First-principles data

At the r2SCAN level, rhombohedral ordered GeS₀.₅Te₀.₅ (R3m) (+1.5% biaxial strain in the (0001) plane) (remark: without LO-TO splitting) shows a highest zone-center phonon of 225 cm⁻¹.
At the r2SCAN level, orthorhombic TiFe₂Si₃ (titanium iron silicide) (Cmmm) (remark: without LO-TO splitting) shows a highest zone-center phonon of 448 cm⁻¹.
According to PBEsol, monoclinic Sc₆ZrTiO₂ (scandium zirconium titanium oxide) (Cm) (remark: without LO-TO splitting) has a highest zone-center phonon of 481 cm⁻¹.
At the LDA level, BaGaO3 (Pm-3m) (remark: without LO-TO splitting) shows a highest zone-center phonon of 545 cm⁻¹.
According to SevenNet-0 (machine-learned potential), monoclinic SrZrBiSbO₈ (Cm) (remark: without LO-TO splitting) has a highest zone-center phonon of 692 cm⁻¹.
According to PBEsol, triclinic Cd₂NiC₁₀N₄O₈H₁₄Cl₄ (P1̄) (remark: without LO-TO splitting) has a highest zone-center phonon of 3299 cm⁻¹.
According to EAM (force field), tetragonal Fe-Co-Ni compound FeCo₂Ni (P4/mmm) (remark: without LO-TO splitting) has a highest zone-center phonon of 310 cm⁻¹.
According to SevenNet-0 (machine-learned potential), RbSeO2F (P21/m) (remark: without LO-TO splitting) has a highest zone-center phonon of 851 cm⁻¹.
According to MACE-MPA-0 (machine-learned potential), Sn7S2Se2Te3 (R-3m) (remark: without LO-TO splitting) has a highest zone-center phonon of 206 cm⁻¹.
At the MACE-MPA-0 (machine-learned potential) level, tetragonal MgMn₄Se₂Te₃ (I4̄m2) (remark: without LO-TO splitting) shows a highest zone-center phonon of 259 cm⁻¹.
According to PET-OMAD-S+D3(BJ) (machine-learned potential), monoclinic C₁₆H₆N₄O₄ (P2₁) (remark: without LO-TO splitting) has a highest zone-center phonon of 3157 cm⁻¹.
According to SevenNet-l3i5 (machine-learned potential), orthorhombic IrCuC₄ (iridium copper carbide) (Cmmm) (remark: without LO-TO splitting) has a highest zone-center phonon of 875 cm⁻¹.
According to MACE-MPA-0 (machine-learned potential), orthorhombic ordered Ti₂Zn₀.₅Cd₀.₅ (Pmmn) (remark: without LO-TO splitting) has a highest zone-center phonon of 266 cm⁻¹.
According to SevenNet-0 (machine-learned potential), tetragonal Ni-Co-Al compound Ni₄CoAl₅ (P4/mmm) (remark: without LO-TO splitting) has a highest zone-center phonon of 313 cm⁻¹.
According to MACE-MPA-0 (machine-learned potential), hexagonal Lu₂AsTe (P6₃/mmc) (remark: without LO-TO splitting) has a highest zone-center phonon of 183 cm⁻¹.
At the PET-OMat-S (machine-learned potential) level, trigonal WInO₄ (tungsten indium oxide) (P3̄m1) (remark: without LO-TO splitting) shows a highest zone-center phonon of 949 cm⁻¹.
According to PET-OMat-S (machine-learned potential), orthorhombic Sn₂PbCdSe₄ (tin lead cadmium selenide) (Cmmm) (remark: without LO-TO splitting) has a highest zone-center phonon of 141 cm⁻¹.
According to SevenNet-0 (machine-learned potential), KAgF2 (Pmma) (remark: without LO-TO splitting) has a highest zone-center phonon of 283 cm⁻¹.
According to PET-OMat-S (machine-learned potential), orthorhombic Ag-Au compound Ag₅Au₃ (Amm2) (remark: without LO-TO splitting) has a highest zone-center phonon of 153 cm⁻¹.
According to r2SCAN, tetragonal Rb₂HgSnSe₄ (rubidium mercury tin selenide) (I4̄2m) (remark: without LO-TO splitting) has a highest zone-center phonon of 236 cm⁻¹.
At the SevenNet-0 (machine-learned potential) level, monoclinic ScGaAl₂N₄ (scandium gallium aluminum nitride) (C2/m) (remark: without LO-TO splitting) shows a highest zone-center phonon of 775 cm⁻¹.
At the PBEsol level, monoclinic Sn₄Zr₄CN (C2/m) (remark: without LO-TO splitting) shows a highest zone-center phonon of 446 cm⁻¹.
According to PBEsol, orthorhombic CuPTe₃ (Cmc2₁) (remark: without LO-TO splitting) has a highest zone-center phonon of 237 cm⁻¹.
At the PBEsol level, GaBP2 (P-4m2) (remark: without LO-TO splitting) shows a highest zone-center phonon of 677 cm⁻¹.
According to PET-OMat-S (machine-learned potential), hexagonal Hf-Fe-Co compound Hf₂FeCo₃ (P6₃/mmc) (remark: without LO-TO splitting) has a highest zone-center phonon of 311 cm⁻¹.
According to PBEsol, tetragonal Ti₂CrIr₂NiAl₂ (P4̄m2) (remark: without LO-TO splitting) has a highest zone-center phonon of 357 cm⁻¹.
At the PET-OMat-S (machine-learned potential) level, orthorhombic HfAlGe (hafnium aluminum germanide) (Cmcm) (remark: without LO-TO splitting) shows a highest zone-center phonon of 325 cm⁻¹.
At the PET-OMat-S (machine-learned potential) level, Ti4Rh4As3P (Pm) (remark: without LO-TO splitting) shows a highest zone-center phonon of 379 cm⁻¹.
According to PBEsol, rhombohedral La₆UO₁₂ (lanthanum uranium oxide) (R3̄) (remark: without LO-TO splitting) has a highest zone-center phonon of 683 cm⁻¹.
At the SevenNet-l3i5 (machine-learned potential) level, Cu3Pt9Al4 (Amm2) (remark: without LO-TO splitting) shows a highest zone-center phonon of 302 cm⁻¹.
At the PBEsol level, cubic LiMn₃C (lithium manganese carbide) (Pm3̄m) (remark: without LO-TO splitting) shows a highest zone-center phonon of 753 cm⁻¹.
At the MACE-MPA-0 (machine-learned potential) level, Sr4Mg5La (P4/mmm) (remark: without LO-TO splitting) shows a highest zone-center phonon of 173 cm⁻¹.